Compound & Symmetry & Functional & Result \\
\hline
LiAg2(BF4)F2 & P1 & r2SCAN meta-GGA & effective mass of holes at an angle of 7° to [1−10] 2.2 mₑ; effective mass of holes at an angle of 14° to [110] 5.0 mₑ \\
Sc5Cu2Bi & I4/mcm & r2SCAN meta-GGA & small-sphere absorption in water over the 400–700 nm range 19 μm²/μm³; small-sphere absorption in water over the 700–1350 nm range 7.2 μm²/μm³ \\
monoclinic Ba2Pt6GaSn & C2/m & r2SCAN meta-GGA & imaginary dielectric function ε_2 (interband only) at 0.5 eV 50; imaginary dielectric function ε_2 (interband only) at 0.75 eV 35; imaginary dielectric function ε_2 (interband only) at 1 eV 23; imaginary dielectric function ε_2 (interband only) at 1.25 eV 22; imaginary dielectric function ε_2 (interband only) at 1.5 eV 21; imaginary dielectric function ε_2 (interband only) at 2 eV 20 \\
monoclinic ScMg2Pd2Zn2 & C2/m & r2SCAN meta-GGA & principal component of the electric field gradient at the zinc site -1.76 ×10²¹ V/m²; asymmetry parameter η of the Zn EFG tensor 0.02; absolute value of eQV_zz/h at the zinc nucleus 5.19 MHz; highest nuclear quadrupole resonance frequency of zinc 1.56 MHz \\
CuCm2(SO4)2(TeO3)2 & P-1 & r2SCAN+U & formation energy from the elements -2.02 eV/atom \\
rhombohedral MnAu6Zn12 & R-3 & r2SCAN meta-GGA & Mn atomic magnetic moment μ(Mn) 3.87 Bohr magnetons \\
tetragonal TaNb14Ge & P4/mmm & r2SCAN meta-GGA & density of states at the Fermi level 1.20 per eV per atom \\
LaY5In6 & Immm & r2SCAN meta-GGA & CIELAB lightness L* 83; CIELAB a* -1; yellowness (b*) 0.00; C* value in CIELAB color space 1 \\